According to DD-PBE0 on HSE06 geometries, substitutional N on the O site adjacent to substitutional Y on the Ti site (N(O)–Y(Ti)) in anatase TiO2 (space group #141) (charge +1, spin 1/2, about Cs symmetry, nucleus: Ti with 5 O at 1.84 to 2.12 Å and 1 N at 1.98 Å, 1.98 Å from the atom with the most spin) has a ⁴⁷Ti isotropic hyperfine coupling constant of 3.47 MHz, an axial component of the ⁴⁷Ti hyperfine tensor, (A∥ − a_iso)/2 of 0.21 MHz, a CQ(⁴⁷Ti) of 33.7 MHz and a N↑ − N↓ in the atom's Voronoi cell of -0.022 electrons.
At the PBEsol on HSE06 geometries level, substitutional Ru on the Ti site (Ru(Ti)) in antiferrodistortive SrTiO3 (charge +1, spin 3/2, about C1 symmetry, nucleus: Ti with 6 O at 1.87 to 2.04 Å, 3.93 Å from the atom with the most spin, mean of 3 alike) (remark: hardly checked against measurements for such a metal; some of the distortion may be the host's own) shows a ⁴⁷Ti isotropic hyperfine coupling constant of 0.57 MHz and an axial component of the ⁴⁷Ti hyperfine tensor, (A∥ − a_iso)/2 of -0.05 MHz.
According to DD-PBE0 on HSE06 geometries, substitutional Ti on the Hf site adjacent to an interstitial H atom (Ti(Hf)–H(i)) in HfO2 (space group #29) (charge 0, spin 1/2, about C1 symmetry, nucleus: Ti with 7 O at 2.08 to 2.34 Å and 1 H at 2.30 Å, part of the defect and with the most spin) (remark: transition-metal guests' couplings missed their lab check; much of the isotropic part may be the PAW potential's error; the electron may be partly the host's own; the orbital term is left out, and may be large) has a ⁴⁷Ti isotropic hyperfine coupling constant of 44.0 MHz.
At the r2SCAN on HSE06 geometries level, substitutional Na on the Mg site adjacent to substitutional Ti on the Mg site (Na(Mg)–Ti(Mg)) in rock-salt MgO (charge 0, spin 1/2, about Cs symmetry, nucleus: Ti with 6 O at 1.98 to 2.12 Å, part of the defect and with the most spin) (remark: transition-metal guests' couplings missed their lab check; much of the isotropic part may be the PAW potential's error; the orbital term is left out, and may be large; in a test radical the isotropic part was over 25% off the all-electron value) shows a ⁴⁷Ti isotropic hyperfine coupling constant of 26.7 MHz.
According to hybrid DFT (HSE06), Ti on Hf's site in HfSiO4 (space group I41/amd) (charge +1, spin 1/2, about C1 symmetry, nucleus: Ti with 7 O at 1.93 to 2.23 Å, part of the defect, 2.82 Å from the atom with the most spin) (remark: transition-metal guests' couplings missed their lab check) has a ⁴⁷Ti isotropic hyperfine coupling constant of 1.18 MHz and an axial component of the ⁴⁷Ti hyperfine tensor, (A∥ − a_iso)/2 of -0.14 MHz.
According to hybrid DFT (HSE06), substitutional Ti on the Zr site adjacent to substitutional Y on the Zr site (Ti(Zr)–Y(Zr)) in monoclinic ZrO2 (charge 0, spin 1/2, about C1 symmetry, nucleus: Ti with 6 O at 1.85 to 2.14 Å, part of the defect, 2.85 Å from the atom with the most spin) (remark: transition-metal guests' couplings missed their lab check; a lower, rearranged state exists) has a ⁴⁷Ti isotropic hyperfine coupling constant of 1.09 MHz and an axial component of the ⁴⁷Ti hyperfine tensor, (A∥ − a_iso)/2 of 0.07 MHz.